First-principles data

crystal & system & theory & magnetic moment within the MgF2's atomic spheres (at 8.86 fs) [μB] & magnetic moment within the MgF2's atomic spheres (at 18.44 fs) [μB] & magnetic moment within the MgF2's atomic spheres (at 28.82 fs) [μB] & magnetic moment within the MgF2's atomic spheres (at 41.1 fs) [μB] & magnetic moment within the MgF2's atomic spheres (at 57.71 fs) [μB] & magnetic moment within the MgF2's atomic spheres (at 78.86 fs) [μB] \\
\hline
initially bare MgO(100), then modified (O replaced by 2 F: 0.7 per nm²) & recoil ejection of MgF2 from the surface, kick along the outward normal to the group MgF2 as a whole with ligands that it shared with its neighbours, which has 4 Mg-O and 5 F-Mg bonds to the surface and whose Mg lies 1.41 Å below the highest atom, 1.41 nm² cell at 0 K, one trajectory after a recoil of 11.7 eV & r2SCAN molecular dynamics & 0.00 & 0.00 & 0.00 & 0.00 & 0.00 & 0.00 \\